Computed values

1. Ca4AgCuN2 in Amm2, (010) slab, film thickness 8.8 Å: HSE06 calculated band gap 0.00 eV
2. Sc5SeS5 in P-1: rVV10 density of states within about 0.4 eV of the Fermi level 0.403 states/eV per atom
3. NiAuIn2 in P-3m1, (11-20) slab, film thickness 8.3 Å: r2SCAN surface energy 0.95 J/m²
4. Mn2Cr3GaS8 in R-3m, neutral Cr-on-S antisite (next to 2 Cr, 1 Ga and 1 Mn), 28-atom cell: r2SCAN net spin moment of the cell 1.998 μB, largest spin moment on one atom 4.236 μB
5. rhombohedral BaTiO3, chromium on the titanium site, 1 of 9 replaced: PBEsol calculated gap between filled and empty levels 0.000 eV
6. MgTiN2 in R-3m, (11-20) slab, film thickness 10.5 Å: LDA (remark: doubtful: it includes the strain energy of another functional's geometry) surface energy 2.74 J/m²
7. WRu2Al in Fm-3m, (110) surface, 6.4 Å film: PBEsol calculated band gap 0.00 eV
8. HfP2O6F2 in P-3m1: SevenNet-l3i5+D3(BJ) (machine-learned potential) (remark: without LO-TO splitting) highest zone-center phonon frequency 1123 cm⁻¹
9. Ra2ScWO6 in Fm-3m, niobium on the tungsten site, 1 of 4 replaced: r2SCAN lattice constant a 8.298 Å, mean distance from the doped site to its 6 nearest neighbours 2.024 Å, change in volume per atom 0.494 %
10. La2Ir2Ni in Immm, (100) slab, film thickness 4.3 Å: r2SCAN surface energy 1.22 J/m²
11. GaSiP in Cm: r2SCAN calculated band gap 1.24 eV
12. KH in Fm-3m, neutral K vacancy, 32-atom cell: LDA net spin moment of the cell 1 μB, largest spin moment on one atom 0.115 μB
13. SrAgTeF in P4/nmm, (100) surface, 4.3 Å film: HSE06 calculated band gap 1.59 eV
14. HfSnSe4 in P21/m, two-dimensional crystal, 1-layer slab: HSE06+D3 cleavage energy 0.22 J/m²
15. YPt4Ge in Pmma, (001) slab, film thickness 6.8 Å: HSE06 work function 3.55 eV
16. Mn2Fe in C2/m: MACE-MPA-0 (machine-learned potential) volume 10.7 Å³ per atom